Crystal & Space group & System & Theory & Remark & Result \\
\hline
cadmium selenide & F$\bar{4}$3m, no. 216 & brittle cleavage parallel to the (111) crystallographic plane, stepped fracture surface, in-plane cell vectors of 8.67 and 8.67 Å at 60° to each other & PBEsol on rescaled r²SCAN geometries & not checked against measurements; may depend on the slab's thickness & relaxed work of separation W$_{sep}$ for the lowest-energy structure found with r2SCAN (both surfaces combined) 0.912 J/m2 \\
titanium trialuminide & I4/mmm, no. 139 & brittle cleavage parallel to the (100) crystallographic plane, tI8 D0₂₂, cut between layers 1.91 Å apart, each half ending in a mixed Ti,Al plane & PBEsol on rescaled r²SCAN geometries & not checked against measurements; may be of another magnetic state & relaxed work of separation W$_{sep}$ in the 1×1 surface cell (both surfaces combined) 3.98 J/m2; rigid decohesion energy (sum over both surfaces, no relaxation) 4.00 J/m2; critical stress σ$_c$ for rigid cleavage, estimated at the r²SCAN peak-stress opening 24.6 GPa \\